{"formula": "O vacancy near the amorphous La2O3/amorphous SiO2 interface", "case": "depth in a-La2O3 = 3.1 Å, relative to interface 1", "xc": "HISS", "remark": "one site in one model; the glass itself may hold the carrier; the same calculation in HSE06 missed its lab check", "transition level above valence band of amorphous La2O3 (+1/0) [eV]": 4.65, "transition level above valence band of amorphous La2O3 (0/-1) [eV]": 4.96}